First-principles data

[PBEsol] AgAl6 (R-3m), neutral Al vacancy (site 3 of 3), 28-atom cell: density of states within about 0.4 eV of the Fermi level = 0.364 states/eV per atom
[r2SCAN+D3(BJ)-ATM] tetragonal LaRu2Ga2 (I4/mmm, no. 139), Pd at the Ru position, 1/10 substitution: density of states within about 0.4 eV of the Fermi level = 0.608 states/eV per atom
[r2SCAN+rVV10] monoclinic ScCr5 (C2/m, no. 12): density of states within about 0.4 eV of the Fermi level = 0.898 states/eV per atom
[HSE06] CaMg4Ir (Pmma), neutral Ca-on-Ir antisite, 24-atom cell: density of states within about 0.4 eV of the Fermi level = 0.472 states/eV per atom
[PBEsol] Nb2CrFe3 (R-3m), neutral Cr-on-Nb antisite, 24-atom cell: density of states within about 0.4 eV of the Fermi level = 1.322 states/eV per atom, spin polarisation near the Fermi level = -8.42 %, net spin moment of the cell = 5.827 μB, largest spin moment on one atom = 1.448 μB
[PBEsol] EuC2 (I4/mmm), neutral Eu vacancy, 24-atom cell: density of states within about 0.4 eV of the Fermi level = 2.063 states/eV per atom, spin polarisation near the Fermi level = 96.46 %, net spin moment of the cell = 46.56 μB, largest spin moment on one atom = 6.461 μB
[PBEsol] monoclinic ZrSi2 (C2/c, no. 15), Mn at the Zr position, 1/10 substitution: density of states within about 0.4 eV of the Fermi level = 0.291 states/eV per atom, spin polarisation near the Fermi level = 3.01 %, net spin moment of the cell = 2.998 μB, largest spin moment on one atom = 2.627 μB
[HSEsol] cubic ScHfRuNi (F-43m, no. 216): density of states within about 0.4 eV of the Fermi level = 0.498 states/eV per atom
[PBEsol] orthorhombic Sc3Te4 (Pbam, no. 55), S at the Te position (4-fold site), 1/16 substitution: density of states within about 0.4 eV of the Fermi level = 0.404 states/eV per atom
[optB88-vdW] tetragonal ZrIrPt2 (P4/mmm, no. 123): density of states within about 0.4 eV of the Fermi level = 0.548 states/eV per atom
[r2SCAN] orthorhombic La3Cu4P4 (Immm, no. 71), neutral O in an interstitial position, 33 atoms/cell: density of states within about 0.4 eV of the Fermi level = 0.315 states/eV per atom
[r2SCAN] cubic Ti4N (Pm-3m, no. 221): density of states within about 0.4 eV of the Fermi level = 0.947 states/eV per atom
[HSE06] tetragonal ScCu6Si2 (P4/mmm, no. 123), neutral antisite Si on the Cu sublattice (12-fold site), 36 atoms/cell: density of states within about 0.4 eV of the Fermi level = 0.250 states/eV per atom
[SG4] L21 NbRu2Al, Bi at the Nb position, dopant: Bi, 12.5%: density of states within about 0.4 eV of the Fermi level = 0.108 states/eV per atom
[HSE06] tetragonal Nb5Se4 (I4/m, no. 87), Pt at the Nb position (12-fold site), dopant: Pt, 6.67%: density of states within about 0.4 eV of the Fermi level = 0.397 states/eV per atom
[r2SCAN] orthorhombic Sr2AuGe3 (Fmmm, no. 69), neutral vacancy on the Sr sublattice (next to 4 Au and 8 Ge), 24 atoms/cell: density of states within about 0.4 eV of the Fermi level = 0.300 states/eV per atom
[LDA+SOC] rhombohedral TaS2 (R-3m, no. 166), In at the Ta position, dopant: In, 25%: density of states within about 0.4 eV of the Fermi level = 0.387 states/eV per atom
[r2SCAN] orthorhombic MnNi5AlGa (Fmm2, no. 42): density of states within about 0.4 eV of the Fermi level = 0.658 states/eV per atom, spin polarisation near the Fermi level = -25.58 %, largest spin moment on one atom = 3.707 μB
[r2SCAN] monoclinic ScHf5N6 (C2/m, no. 12), neutral vacancy on the Hf sublattice (site 3 of 3), 36 atoms/cell: density of states within about 0.4 eV of the Fermi level = 0.211 states/eV per atom
[HSE06] full-Heusler MnFe2Si, In at the Fe position, dopant: In, 12.5%: density of states within about 0.4 eV of the Fermi level = 0.457 states/eV per atom, spin polarisation near the Fermi level = -36.44 %, net spin moment of the cell = 29.67 μB, largest spin moment on one atom = 3.642 μB
[HSE06] tetragonal Rh2NiInB (P4/mmm, no. 123), neutral vacancy on the In sublattice, 30 atoms/cell: density of states within about 0.4 eV of the Fermi level = 0.509 states/eV per atom
[LDA] Mg2ScPd3 (P4/mmm), neutral H interstitial, 24-atom cell: density of states within about 0.4 eV of the Fermi level = 0.437 states/eV per atom
[LDA] orthorhombic Sr5Au2Ga (Fmmm, no. 69): density of states within about 0.4 eV of the Fermi level = 0.810 states/eV per atom
[r2SCAN] rhombohedral CaCuF6 (R-3, no. 148), neutral vacancy on the Cu sublattice, 32 atoms/cell: density of states within about 0.4 eV of the Fermi level = 0.202 states/eV per atom, spin polarisation near the Fermi level = -96.44 %, net spin moment of the cell = 1 μB, largest spin moment on one atom = 0.657 μB
[PBEsol] orthorhombic Y2LuSc3Pd6 (Immm, no. 71): density of states within about 0.4 eV of the Fermi level = 0.681 states/eV per atom, highest zone-centre vibration of the computed cell = 218.9 cm⁻¹, energy of mixing from YScPd2 and LuScPd2 in the Fm-3m structure = 0.198 meV/atom
[SG4] W2TiSiC4 (P3m1), B substituting for C (next to 4 W), 1 in 16 (remark: doubtful: the average over energy may be far from the value at the Fermi level itself, and can even change the other way): density of states within about 0.4 eV of the Fermi level = 0.396 states/eV per atom
[r2SCAN+rVV10] monoclinic Ba3Ga2Si4 (C2/m, no. 12): density of states within about 0.4 eV of the Fermi level = 0.398 states/eV per atom
[HSE06] tetragonal Rh3CuAl2 (P4/mmm, no. 123), Ga at the Al position, 1/8 substitution: density of states within about 0.4 eV of the Fermi level = 0.334 states/eV per atom
[r2SCAN] tetragonal Pd7CuAs2 (I4/mmm, no. 139): density of states within about 0.4 eV of the Fermi level = 0.459 states/eV per atom
[r2SCAN+SOC] cubic Y3Ni6Al2 (Im-3m, no. 229), Sn at the Al position, 1/8 substitution: density of states within about 0.4 eV of the Fermi level = 0.628 states/eV per atom
[r2SCAN+SOC] trigonal Mg3La3AuIn2 (P31m, no. 157), neutral antisite Mg on the In sublattice, 27 atoms/cell: density of states within about 0.4 eV of the Fermi level = 0.809 states/eV per atom
[HSE06+D3(BJ)] trigonal NbSn4S6Se4 (P3m1, no. 156): density of states within about 0.4 eV of the Fermi level = 0.136 states/eV per atom